We ran r2SCAN with HSE06 band edges on vanadium on the Al site in gallium aluminum phosphide Ga<sub>3</sub>AlP<sub>4</sub> (space group P-43m) (ordered alloy) (remark: this method missed its lab check) and found that its highest stable charge is 1 e and its lowest stable charge is -1 e. When Ru on the Al site in Al<sub>4</sub>Sb<sub>3</sub>As (space group P-43m) (ordered alloy) is calculated with HSE06, the highest stable charge is 1 e and the lowest stable charge is -1 e.